First-principles data

formula, space group, functional, plasma frequency [eV], rms Fermi velocity [×10⁵ m/s], resistivity times mean free path [×10⁻¹⁶ Ω m²], lowest plasma frequency [eV], highest plasma frequency [eV], resistivity times mean free path along best axis [×10⁻¹⁶ Ω m²]
intermetallic Nb3Ir4Ga, "P4/mmm, tetragonal", r2SCAN, 6.45, 6.19, 8.05, 5.09, 7.03, 6.67
nickel rhodium telluride (Ni2RhTe6), "P-31m, trigonal", r²SCAN+rVV10, 4.26, 6.60, 19.5, 3.56, 4.57, 17.4
scandium carbide (Sc7C5), "C2/m, monoclinic", r2SCAN, 1.84, 2.16, 34.1, 1.39, 2.31, 23.5
Zr2NbRu5B2, P4/mbm, r2SCAN, 2.85, 4.00, 26.4, 2.80, 2.93, 21.2
intermetallic Hf2CrAl3, "P6_3/mmc, hexagonal", r2SCAN, 2.98, 3.80, 22.7, 2.66, 3.53, 17.5
intermetallic Sc3Cu, "Pnma, orthorhombic", r2SCAN, 1.19, 1.80, 68.4, 1.02, 1.44, 47.2
La3Ag4P4O2, "I4/mmm, tetragonal", r2SCAN, 2.42, 4.40, 40.5, 0.54, 2.94, 27.9
ZrCo2Ni, Cmcm, r2SCAN, 2.75, 2.34, 17.5, 1.95, 3.41, 11.9